{"compound": "W2Mn4Si5", "space_group": "Ibam", "method": "DFT-r2SCAN", "density [g/cm³]": 8.76, "energy relative to competing phases [meV per atom]": 49, "cohesive energy of the solid [eV per atom]": 5.03, "N(E_F) [per eV per atom]": 0.64}
{"compound": "La2Co", "space_group": "Pnma", "method": "DFT-r2SCAN", "density [g/cm³]": 7.03, "energy relative to competing phases [meV per atom]": 30, "cohesive energy of the solid [eV per atom]": 4.23, "N(E_F) [per eV per atom]": 0.84}
{"compound": "magnesium hydroxide fluoride", "space_group": "Pnma", "measured": "Mg(OH)F (phase not stated): density 2.743 g/cm³ (X-ray density, X-ray cell volume)", "method": "DFT-r2SCAN", "density [g/cm³]": 2.79, "energy relative to competing phases [meV per atom]": -5, "cohesive energy of the solid [eV per atom]": 4.56}
{"compound": "CsCl-type HfCo", "method": "DFT-r2SCAN", "density [g/cm³]": 12.39, "energy relative to competing phases [meV per atom]": -169, "cohesive energy of the solid [eV per atom]": 5.96, "N(E_F) [per eV per atom]": 0.38}
{"compound": "Cu2GeO3", "space_group": "Pma2", "method": "DFT-r2SCAN", "density [g/cm³]": 4.64, "energy relative to competing phases [meV per atom]": 113, "cohesive energy of the solid [eV per atom]": 4.42}
{"compound": "Rb2K5Li5Ba5Zn6GeF36", "space_group": "Cm", "method": "DFT-r2SCAN", "density [g/cm³]": 4.56, "energy relative to competing phases [meV per atom]": 32, "cohesive energy of the solid [eV per atom]": 4.33}
{"compound": "platinum digermanide", "space_group": "Pnnm", "method": "DFT-r2SCAN", "density [g/cm³]": 10.64, "energy relative to competing phases [meV per atom]": 16, "cohesive energy of the solid [eV per atom]": 4.80, "N(E_F) [per eV per atom]": 0.34}
{"compound": "Cs3Sc8Zr4O8N8", "space_group": "Cm", "method": "r2SCAN+rVV10", "density [g/cm³]": 5.18, "cohesive energy of the solid [eV per atom]": 6.56, "N(E_F) [per eV per atom]": 0.121}
{"compound": "CaPb2MgO6", "space_group": "R3", "method": "DFT-r2SCAN", "density [g/cm³]": 7.22, "energy relative to competing phases [meV per atom]": 23, "cohesive energy of the solid [eV per atom]": 4.50}
{"compound": "FrCdAs", "space_group": "P4/nmm", "method": "r2SCAN+rVV10", "density [g/cm³]": 7.07, "energy relative to competing phases [meV per atom]": -85}
{"compound": "MS2-LiB", "space_group": "P63/mmc", "method": "r2SCAN+rVV10", "density [g/cm³]": 1.33, "cohesive energy of the solid [eV per atom]": 4.15, "N(E_F) [per eV per atom]": 0.144}
{"compound": "CsTiVW7Si18N36", "space_group": "P-6m2", "method": "DFT-r2SCAN", "density [g/cm³]": 4.94, "cohesive energy of the solid [eV per atom]": 6.17, "N(E_F) [per eV per atom]": 0.065}